First-principles data

At the r2SCAN meta-GGA level, Ca1 Mg5 N6 O2 Ta2 (Pc, no. 7) shows a largest squared coupling factor of the thickness-shear mode of 62.5 %, a max. clamped-film piezoelectric constant e31,f of 7.07 C/m2 and a maximum energy harvesting figure of merit e31,f²/ε of 103.1 GPa.

According to r2SCAN meta-GGA, the (311) surface plane of Hf2 N3 Nb3 O9 Ti1 (P21, no. 4) has a surface energy of 1.4 J m⁻².

At the r2SCAN meta-GGA level, B2 O7 Si1 Sr2 (P-421m, no. 113) shows a low-frequency dielectric constant of 10.

At the r2SCAN meta-GGA level, N1 Ti1 (spin-orbit: if heavy) shows a line resistivity at 8 nm linewidth and 300 K (square cross-section, r2SCAN with any spin-orbit coupling correction) of 21.1 μΩ-cm.

According to Boltzmann equation in r2SCAN, Cd1 Mg2 O3 (P-3m1, no. 164) has a r2SCAN coherence fraction κC/(κP + κC) at room temperature of 4.00 %, a highest-to-lowest directional ratio of lattice thermal conductivity κl at room temperature obtained by solving the BTE with r2SCAN force constants of 1.46, a smallest principal value of the lattice thermal conductivity tensor at room temperature from the Boltzmann transport equation with r²SCAN of 8.01 W/m·K, a mean relative phonon linewidth at room temperature (r2SCAN) of 1.9 % and an average lattice thermal conductivity at room temperature from the Boltzmann transport equation with r2SCAN of 10.45 W/m·K.

According to r2SCAN+U, Bi4 O12 Ti3 (I-43d, no. 220) has an E_form of -2.3 eV per atom.

According to r2SCAN with spin-orbit coupling, Sr3GeO (Pnma) has a r²SCAN linear spin-splitting constant α_CBM of 0.00 eV Å, a proportion of Rashba-type spin texture at the CB edge calculated with r²SCAN of 0.00 % and a valley splitting Δv of the valence band edge at the r²SCAN level of 0.000 meV.

At the r2SCAN, harmonic level, Ag1 As2 Ga2 In1 S2 (Pmc21, no. 26) shows a r2SCAN frequency of the lowest optical mode at Γ (negative values denote imaginary frequencies) of 30 cm^-1, an ω_max(Γ) (r2SCAN, no LO-TO splitting) of 357 cm^-1, a r2SCAN frequency of the softest cell-doubling mode (imaginary shown as negative) of 16 cm^-1, a softest unstable phonon frequency calculated with the r2SCAN functional (negative, or 0 if there is none) of 0 cm^-1, a highest r2SCAN phonon frequency of 361 cm^-1 and a r²SCAN mean phonon frequency of 176 cm^-1.

At the r2SCAN meta-GGA level, DyIr3Be2 (P6/mmm) (remark: 4f moments left out) shows a net magnetization of 0.0 μ_B/atom.

At the Boltzmann equation in r2SCAN level, Bi4 O11 Ta2 (P-1, no. 2) shows a r2SCAN BTE coherent share of κ_lat at room temperature of 50.02 %, a maximum-to-minimum directional phonon thermal conductivity ratio at room temperature from the r²SCAN functional of 1.6, a smallest principal value of the lattice thermal conductivity tensor at room temperature calculated with the r²SCAN functional of 1.20 W/m·K, a mean relative phonon linewidth at room temperature (r2SCAN) of 6.0 % and an average lattice thermal conductivity at room temperature from the Boltzmann transport equation with r2SCAN of 1.56 W/m·K.

According to r2SCAN meta-GGA, W3SiC (Cmcm) has a calculated band-gap energy of 0.0 eV.

According to r2SCAN+U+rVV10, the (0001) surface plane of Cl12 Mn1 V5 (P-3m1, no. 164) has a surface energy of 0.7 J m⁻².

According to r2SCAN meta-GGA, Sc2WN4 (Fd-3m) has a cell volume per atom of 12 Å³ per atom.

According to r2SCAN+U, W3SbO12(NO2) (R-3m) has a net magnetization of 0.0 μ_B/atom.

At the r2SCAN+D3 level, Te2Se (C2) shows a bulk elastic modulus of 22 GPa.

At the r2SCAN with independent particles and HSE06's gap, at long wavelengths level, Cu1 H1 Nb2 S4 (Pmma, no. 51) shows a Δn(ω→0) in the IPA of 0.372 and a static refractive index in the independent-particle approximation of 3.54.